Calculated properties

According to MACE-MPA-0+D3(BJ) (machine-learned potential), BiAsSTe$_{2}$ [R3m] has a G$_{H}$ of 12.58 GPa, a polycrystalline Young's modulus (Hill) of 30.34 GPa, a stiffness matrix element C11 of 63.04 GPa, a stiffness matrix element C12 of 17.14 GPa, a stiffness matrix element C13 of 8.64 GPa and a stiffness matrix element C33 of 11.71 GPa. At the SevenNet-0 (machine-learned potential) level, Ti$_{2}$CO [P$\bar{6}$m2] shows a G$_{H}$ of 110.4 GPa, a polycrystalline Young's modulus (Hill) of 283.9 GPa, a stiffness matrix element C11 of 385.0 GPa, a stiffness matrix element C12 of 154.7 GPa, a stiffness matrix element C13 of 116.8 GPa and a stiffness matrix element C33 of 440.4 GPa.